First-principles data

Calculations on P6/mmm BaAg5(10-10) on Pbcn W2C(101) with r2SCAN+rVV10 yield a work of separation of 2.74 J/m2, a shortest distance across the interface of 2.33 Å and a Φ(BaAg5) − Φ(W2C) of 0.00560 eV.
With r2SCAN+rVV10, we obtain for CuInSe2(110) with a LaTaO4(100) overlayer a work of separation of 0.715 J/m2, a shortest distance across the interface of 2.16 Å and an interfacial dipole shift of -1.04 eV.
Calculations on Im-3m Na(110) on R-3m KErTe2(10-11) with r2SCAN+rVV10 (remark: this method failed a lab check: work of separation) yield a work of separation of 0.367 J/m2.
Calculations on FeGa3(111) with an Au(111) overlayer with r2SCAN+rVV10 (remark: this method failed a lab check: work of separation) yield a work of separation of 2.32 J/m2.